1. trigonal HgTe in P3_221, #154: HSE06 with spin-orbit coupling E_g^dir − E_g (HSE06+SOC) 0.05 eV
2. monoclinic B3Mg4O10Tb in Cm, #8: PBE0 (remark: 4f moments left out) net magnetic moment μ 0.00 μB/atom
3. (110)-oriented tetragonal HfNTa2 surface in P4/nmm, #129, slab: large: RPBE RPBE adsorption energy of N -3.02 eV
4. rhombohedral Ag8F48RhV7 in R-3, #148: DFT-r2SCAN formation enthalpy -2.44 eV atom⁻¹